Computed values

Mg6InGa5 [C2/m], (010) surface, 6.4 Å film; r2SCAN; mean nearest-neighbour distance: 2.896 Å; slab thickness between the outermost nuclei: 4.528 Å; smallest interatomic separation: 2.867 Å
TiCrC2 [P63/mmc], Si substituting for C, 1 in 16; LDA; electronic DOS in a window of about ±0.4 eV centered on the Fermi energy: 0.379 states/eV per atom
SrHf₃N₄ [P6₃/mmc, #194], As incorporated on the N sublattice (6-fold site), 1 in every 24 substituted; r2SCAN+rVV10; electronic DOS in a window of about ±0.4 eV centered on the Fermi energy: 0.221 states/eV per atom
Fe4RhPt [F-43m]; vdW-DF-cx; electronic DOS in a window of about ±0.4 eV centered on the Fermi energy: 1.128 states/eV per atom; degree of spin polarisation around E_F: 21.57 %; largest local magnetic moment (spin contribution): 2.333 μ_B
V₃WRu₂ [Cmmm, #65], (010) surface plane, 12.7-Å-thick slab; LDA; workfunction: 4.99 eV
La₂Hf₃O₉ [I23, #197], neutral O monovacancy (site 2 of 2), simulation box of 28 atoms; HSE06; mean outward relaxation of the nearest neighbours around the defect: 0.031 Å; max. displacement of host atoms: 0.056 Å
LaHBr2 [P63/mmc], sheet, 1 layer; LDA; CBM depth below vacuum: 3.51 eV
RbMnP [P4/nmm, #129], neutral Mn monovacancy, 24-atom supercell, referenced to the pure elements; PET-OMat-S (machine-learned potential); formation energy: 1.21 eV
Ir2Co3Ag [Pmm2]; PBEsol+DMFT; highest long-lived on-site d-electron moment in the paramagnetic (PM) phase: 1.088 μ_B; highest instantaneous on-site magnetic moment of the d electrons: 1.707 μ_B; mass enhancement factor: 2.262
Mg₃Rh₂Cu [P4/mmm, #123], (101) surface plane, 11.9-Å-thick slab; optB88-vdW (remark: doubtful: it includes the strain energy of another functional's geometry); E_surf: 1.83 J/m2
FeSeO [P21/c], (010) surface, 5.2 Å film; r2SCAN (remark: doubtful: it includes the strain energy of another functional's geometry); E_surf: 0.33 J/m2
LaNiGe [P6₃/mmc, #194], (112̄0) surface plane, 4.1-Å-thick slab; r2SCAN+rVV10; workfunction: 3.75 eV
Tl₂ZrF₆ [P3̄m1, #164], (101̄0) surface plane, 15.8-Å-thick slab; AM05; CBM depth below vacuum: 1.95 eV
TiNb₂WC₂ [Pm, #6], neutral C monovacancy (next to 2 Nb, 1 Ti and 3 W), 24-atom supercell, referenced to the pure elements; HSE06 (remark: doubtful: it includes the strain energy of another functional's geometry); formation energy: 2.98 eV
LaRhBN [P4/nmm, #129], (001) surface plane, 14.9-Å-thick slab; MS0; electronic DOS in a window of about ±0.2 eV centered on the Fermi energy: 0.227 states/eV per atom
Sb4Te3 [C2/m], Mo substituting for Sb (site 4 of 4), 1 in 24; rVV10; calculated ε(lowest unoccupied) − ε(highest occupied): 0.000 eV
chalcopyrite cadmium germanium phosphide, As incorporated on the P sublattice, 1 in every 16 substituted; r2SCAN; unit-cell edge length a: 5.779 Å; cell parameter along the c axis: 10.85 Å; mean dopant–neighbour distance over the 4 closest atoms: 2.524 Å; per-atom volume change ΔV/V_0: 0.749 %
Ge₈SSe₂Te₅ [Pm, #6]; HSE12s; calculated widest DOS gap near the Fermi level E_F: 0.511 eV; calculated ε(lowest unoccupied) − ε(highest occupied): 0.511 eV
Y8Si3Te3Se [R-3m], neutral Se-on-Si antisite, 30-atom cell; LDA; electronic DOS in a window of about ±0.4 eV centered on the Fermi energy: 0.437 states/eV per atom
Ti₂N₂O [Cmc2₁, #36]; LDA; average volume per atom: 15.8 Å^3/atom
NbPd₂ [I4/mmm, #139]; HSEsol; electronic DOS in a window of about ±0.2 eV centered on the Fermi energy: 0.400 states/eV per atom; ⟨v_F⟩: 5.217 10⁵ m/s
Mn3Pt [Pm-3m], (111) surface, 4.1 Å film; CHGNet 0.3.0 (machine-learned potential); E_surf: 1.07 J/m2
RbAg2Cl3 [Immm]; SCAN+rVV10; calculated min. direct gap: 2.474 eV
Zr₄Cr₂Ti₅Mn [Amm2, #38]; PET-OMat-S (machine-learned potential); highest Γ-point phonon frequency of the simulation cell: 293.0 cm⁻¹; excess enthalpy over a mechanical mixture of P63/mmc Zr₂CrMn₃ and P63/mmc Zr₂CrTi₃: -6.300 meV per atom
ScHf4In5 [P4/mmm], neutral Sc vacancy, 40-atom cell; r2SCAN; electronic DOS in a window of about ±0.4 eV centered on the Fermi energy: 0.574 states/eV per atom
Zr₂VFe₃ [R3̄m, #166], Na incorporated on the Zr sublattice, 1 in every 8 substituted; MS-B86bl (remark: doubtful); electronic DOS in a window of about ±0.4 eV centered on the Fermi energy: 0.824 states/eV per atom; degree of spin polarisation around E_F: -2.60 %; M_tot per cell: 11.67 μ_B; largest local magnetic moment (spin contribution): 2.020 μ_B
Hf3ZrO2 [Imma]; MACE-MPA-0 (machine-learned potential); highest Γ-point phonon frequency of the simulation cell: 449.9 cm⁻¹
TiPtAuCu [I-4m2]; PET-MAD-S 1.6 (machine-learned potential); bulk elastic modulus: 171 GPa
ZrRu₂Si₂, slab cut parallel to the (100) plane, thickness t ≈ 8 Å (ordered-cell indices), Ni substitution at the outermost Ru sites; r2SCAN; electronic DOS in a window of about ±0.2 eV centered on the Fermi energy: 0.564 states/eV per atom; degree of spin polarisation around E_F: 7.68 %; largest local magnetic moment (spin contribution): 0.286 μ_B
CrP₂ (chromium diphosphide) [C2/m, #12], (100) surface plane, 14.1-Å-thick slab; HSE03; workfunction: 4.65 eV
LuAgTe₂ [P4̄2₁m, #113], (100) surface plane, 3.4-Å-thick slab; WC; calculated bandgap energy: 0.85 eV
Ba₂AuP [Fm3̄m, #225], (110) surface plane, 11.0-Å-thick slab; r2SCAN; E_surf: 0.55 J/m2